crystal; symmetry; system; theory; remark; result
BaAg₂ZnSb; Imm2; -; PBEsol; -; "density of states within about 0.2 eV of the Fermi level 0.344 states/eV per atom; shear modulus (Hill average) 18.88 GPa; Young's modulus (Hill average) 51.09 GPa; Poisson's ratio (Hill average) 0.353; longitudinal speed of sound in a polycrystal 3.338 km/s; transverse speed of sound in a polycrystal 1.591 km/s"
hcp Ru; -; -; LDA; -; "density of states within about 0.2 eV of the Fermi level 0.748 states/eV per atom; mean Fermi velocity 7.246 10⁵ m/s"
MgFeIrSn; F4̄3m; -; MS-B86bl; -; "density of states within about 0.2 eV of the Fermi level 1.133 states/eV per atom; mean Fermi velocity 2.904 10⁵ m/s; spin polarisation near the Fermi level -56.28 %; largest spin moment on one atom 2.159 μB"
Ti4C2AsSe; P-6m2; -; optB86b-vdW; -; density of states within about 0.2 eV of the Fermi level 0.466 states/eV per atom
Li3SbS4; I4/mmm; at 3 GPa; HSE06; doubtful: the average over energy may be far from the value at the Fermi level itself, and can even change the other way; density of states within about 0.2 eV of the Fermi level 0.230 states/eV per atom
B₂Al₂NP₃; P3m1; +0.5% strain applied along the [112̄0] axis; AM05; -; density of states within about 0.2 eV of the Fermi level 0.079 states/eV per atom
Ag₃In₂; P3̄m1; -; r2SCAN; -; "density of states within about 0.2 eV of the Fermi level 0.254 states/eV per atom; energy relative to the Fddd structure -60.56 meV/atom"
NiZn₃; I4/mmm; with the lattice vectors of NiAu₃; r2SCAN; doubtful: the average over energy may be far from the value at the Fermi level itself, and can even change the other way; density of states within about 0.2 eV of the Fermi level 0.409 states/eV per atom
Cr₃Fe₃Ge₂; R32; -; PBEsol; -; "density of states within about 0.2 eV of the Fermi level 1.185 states/eV per atom; spin polarisation near the Fermi level 5.08 %; largest spin moment on one atom 0.960 μB"
Ir₈Ni; I4/mmm; -0.75% strain applied along the [100] axis; PBEsol; -; "density of states within about 0.2 eV of the Fermi level 1.056 states/eV per atom; energy relative to the unstrained cell 1.340 meV/atom; uniaxial stress, positive in tension -4.279 GPa"
CrWN₂; Pmm2; -0.8% (001) biaxial strain; PBEsol; -; "density of states within about 0.2 eV of the Fermi level 0.596 states/eV per atom; mean Fermi velocity 3.494 10⁵ m/s; energy relative to the unstrained cell 3.394 meV/atom; mean in-plane stress, positive in tension -7.138 GPa"
BiTaSe₄; C2/m; -; HSE06+D3(BJ); -; density of states within about 0.2 eV of the Fermi level 0.068 states/eV per atom
KBiRu₂O₆; P4/mmm; -; PBEsol; -; "density of states within about 0.2 eV of the Fermi level 0.528 states/eV per atom; shear modulus (Hill average) 80.21 GPa; Young's modulus (Hill average) 211.9 GPa; elastic constant C11 303.9 GPa; elastic constant C12 107.6 GPa; elastic constant C13 146.4 GPa"
2H-NbSe₂; -; -; HISS; -; density of states within about 0.2 eV of the Fermi level 0.748 states/eV per atom
Au₄Zn₂Al; I4/mmm; -; PBEsol; -; density of states within about 0.2 eV of the Fermi level 0.291 states/eV per atom
BaAuAg; C2/m; -; TM; -; density of states within about 0.2 eV of the Fermi level 0.397 states/eV per atom
Sc2OsNi; P4/mmm; -; HSEsol; doubtful; density of states within about 0.2 eV of the Fermi level 0.278 states/eV per atom
SnHfMoS6; P3m1; at 4 GPa; rVV10; -; density of states within about 0.2 eV of the Fermi level 0.224 states/eV per atom
CoPt₃Ni₂Si₃; Imm2; +1.5% strain applied along the [001] axis; PBEsol; -; "density of states within about 0.2 eV of the Fermi level 0.707 states/eV per atom; energy relative to the unstrained cell 1.843 meV/atom; uniaxial stress, positive in tension 2.815 GPa"
ZrNb₃CrN₅; Imm2; -; PBEsol; -; "density of states within about 0.2 eV of the Fermi level 0.430 states/eV per atom; spin polarisation near the Fermi level 6.64 %; largest spin moment on one atom 2.015 μB"
Fe₆PtPd; Fm3̄m; -; mBEEF; -; "density of states within about 0.2 eV of the Fermi level 1.006 states/eV per atom; spin polarisation near the Fermi level -70.12 %; largest spin moment on one atom 2.999 μB"
Sc3AuIn2; P4/mmm; -; r2SCAN; -; density of states within about 0.2 eV of the Fermi level 0.825 states/eV per atom
Ni₄In₂SnSb; Pm; with the lattice vectors of Cu₄In₂SnSb; HSEsol; -; density of states within about 0.2 eV of the Fermi level 0.389 states/eV per atom
ZrCoNiZn; F222; +3% (110) biaxial strain; WC; -; "density of states within about 0.2 eV of the Fermi level 0.619 states/eV per atom; mean Fermi velocity 3.443 10⁵ m/s"